Calculations on Mg2Te3O8 in C2/c with r2SCAN yield a shortest Te–O distance of 1.87 Å and a shortest Mg–O distance of 2.03 Å.

Calculations on IrPSeS3 in C2/m with r²SCAN+rVV10 yield an exfoliation energy of 18.4 meV/Å^2, a per-atom exfoliation energy of 65 meV atom⁻¹ and a monolayer IP of 5.94 eV.

With r2SCAN, we obtain for a MnP-type ruthenium monophosphide(011) slab (outermost layer P, subsurface Ru) a work function of 5.2 eV.

Calculations on a FeCr2Se4(100) slab in C2/m (outermost layer a half layer of Fe, subsurface Se) with r2SCAN yield a surface energy σ of 0.6 J/m^2.

With HSE06, we obtain for the (001) surface of ScAl7N8 in Cm (ending in Al2N over N, from the bulk band edges) an E_vac − E_VBM of 7.0 eV.

With HSE06, we obtain for N on S's site in orpiment (As2S3) in P21/c (site 4e at 0.39 0.62 0.9) a (0/+) defect level above the top of the valence band of 0.69 eV, a (0/+) defect level below the bottom of the conduction band of 2.03 eV, a (-/0) defect level above the top of the valence band of 0.84 eV and a (-/0) defect level below the bottom of the conduction band of 1.88 eV.

Calculations on a configurationally random alloy of Nb2Al0.5In0.5C in P6_3/mmc with r2SCAN yield an atomic volume of 15 Å³/atom.

With r²SCAN+rVV10, we obtain for a K2NiF4-type Ba2ZrS4(001) slab (outermost layer S, subsurface Ba) an isotropic surface stress f (tensile positive) of 0.6 N/m.

Calculations on a NdSBr(010) slab in P2_1/c (outermost layer S, subsurface Br) with r²SCAN+rVV10 (remark: 4f levels left out) yield a position of filled surface states above the valence band edge of 0.42 eV and an isotropic surface stress f (tensile positive) of -0.2 N/m.

Calculations on a V_Mo center in ordered W0.875Mo0.125Se2 in P-6m2 with r²SCAN+rVV10 with HSE06 band edges yield a ZPL of the conduction-band-to-defect transition (initial charge state 0) of 0.99 eV, a relaxation energy E_rel (electron capture, initial charge 0) of 0.11 eV, an average phonon energy ⟨ħω⟩ for electron trapping at a defect of charge 0 of 17 meV, a lower bound on the electron–phonon coupling strength (Huang–Rhys S) for electron capture at defect charge 0 of 6.7, a classical nonradiative multiphonon (NMP) barrier for electron capture in charge state 0 of 1.67 eV and a peak emission energy Eem for electron capture at charge 0 (if radiative) of 0.88 eV.

With HSE06, we obtain for AcH2At in P-3m1 a theoretical Eg (1L) of 3.35 eV.

Calculations on a Pd3Ga7(110) slab in Im-3m (outermost layer a half layer of Ga, subsurface Pd) with r2SCAN yield an isotropic surface stress f (tensile positive) of -0.4 N/m.

Calculations on a La2Si3O9(10-10) slab in P6_3/m (outermost layer 2 O, subsurface 2 O and 2 La, from the bulk band edges) with HSE06 yield a conduction band minimum below the vacuum level of 1.5 eV.

Calculations on a Zr6O11(100) slab in Pmm2 (outermost layer Zr3O5, subsurface Zr3O6, from the bulk band edges) with r2SCAN yield an E_vac − E_VBM of 3.2 eV.

With HSE06, we obtain for As on Si's site next to interstitial Cl in diamond cubic Si in Fd-3m (remark: shallow levels aren't counted) a maximum stable charge of 2 e and a min. stable charge state of 0 e.

Calculations on F on O's site in V2O5 in Cc (site 4a at 0.39 0.24 0.61) with HSE06 (remark: further charges may be stable) yield a (0/+) defect level above the top of the valence band of 2.35 eV and a (0/+) defect level below the bottom of the conduction band of 0.62 eV.

Calculations on an Al_Si center in Cu2MgSiS4 in I-42m (in the growth limit that most favours this defect) with r²SCAN with HSE06 band edges yield a defect formation energy of the 0 charge state for EF at the valence band edge of 1.27 eV and a defect formation energy of the -1 charge state for EF at the valence band edge of 1.47 eV.

With r2SCAN, we obtain for a Zr2Fe(110) slab in I4/mcm (outermost layer a half layer of Zr, subsurface Zr) a displacement of surface zirconium atoms away from the middle of the slab of -0.42 Å.

With r²SCAN with HSE06 band edges, we obtain for a V_Zr center in Ba2Zr7O16 in R-3 (18f site at (0.0, 0.37, 0.88), most favorable growth conditions for the defect) a defect formation energy of the +4 charge state for EF at the valence band edge of 2.27 eV, a defect formation energy of the +3 charge state for EF at the valence band edge of 2.27 eV, a defect formation energy of the +2 charge state for EF at the valence band edge of 3.39 eV, a defect formation energy of the +1 charge state for EF at the valence band edge of 4.62 eV, a defect formation energy of the 0 charge state for EF at the valence band edge of 5.85 eV and a defect formation energy of the -1 charge state for EF at the valence band edge of 7.74 eV.

With r²SCAN+U, we obtain for La2Mo2O7 in Pnnm a formation enthalpy of -2.9 eV per atom.

Calculations on a MgZrNi2Bi2(110) slab in I-42d (outermost layer MgZrNi2Bi2, subsurface MgZrNi2Bi2) with r2SCAN yield a displacement of surface magnesium atoms away from the middle of the slab of -0.11 Å, a displacement of surface zirconium atoms away from the middle of the slab of -0.14 Å and a displacement of surface bismuth atoms away from the middle of the slab of 0.21 Å.

Calculations on C_O–Sr_Hf in monoclinic hafnium oxide in P2_1/c with PBE0 (remark: C_O–Sr_Hf(+4) may not be converged) yield a (2+/4+) defect level above the top of the valence band of 2.78 eV.

Calculations on a self-trapped electron polaron in BaB2Se6 in Cmce with r2SCAN yield a self-trapping energy EST of 0.70 eV, an energy level below the conduction band minimum of 1.65 eV, a strain energy of the distorted lattice of 0.95 eV and a barrier height for site-to-site hopping of 0.35 eV.

With r²SCAN with HSE06 band edges, we obtain for a Sb_Te center in Ba3Te2O9 in P6_3/mmc (remark: further charges may be stable) a no. of unpaired electrons for defect charge 0 of 1 and a no. of unpaired electrons for defect charge -1 of 0.00.

With r2SCAN, we obtain for a configurationally random alloy of Ba0.5Ca1.5CuO3 in Immm an atomic volume of 14 Å³/atom.

With r2SCAN, we obtain for Al_Si–Li_i in alpha-quartz silica in P3_221 (remark: some electrons of Al_Si–Li_i(-2) may be the host's own) a (2-/0) defect level above the top of the valence band of 6.79 eV.

With r²SCAN with HSE06 band edges, we obtain for a Cu_i center in orthorhombic Cu3AsS4 a no. of unpaired electrons for defect charge +1 of 0.00, a no. of unpaired electrons for defect charge 0 of 1 and a no. of unpaired electrons for defect charge -1 of 0.00.

Calculations on C_As–In_Ga in ZB gallium arsenide with HSE06 yield a complex binding energy (positive means attraction) for (C_As–In_Ga) (q = -1) from C_As (q = -1) + In_Ga (q = 0) of 0.11 eV.

Calculations on a MgAlSi(001) slab in Pnma (outermost layer Mg, subsurface Si) with r2SCAN yield a displacement of surface magnesium atoms away from the middle of the slab of -0.20 Å.

Calculations on Fe2VSe4 in Cm with r²SCAN+rVV10 yield a total magnetic moment per atom of 0.0 μB/atom.

With r²SCAN with HSE06 band edges, we obtain for a N_S center in NdPS in Pnma (Wyckoff position 4c at (0.01, 0.25, 0.32), growth conditions giving the defect its lowest formation energy) (remark: further charges may be stable) a defect formation energy of the +1 charge state for EF at the valence band edge of 3.39 eV and a defect formation energy of the -1 charge state for EF at the valence band edge of 2.90 eV.

With r²SCAN+rVV10 with HSE06 band edges, we obtain for an I_Te center in ordered MgTe0.75S0.25 in Pmn2_1 (Wyckoff position 2a at (0, 0.16, 0.61), chemical potentials most favourable to the defect) (remark: further charges may be stable) a defect formation energy of the +1 charge state for EF at the valence band edge of -1.67 eV.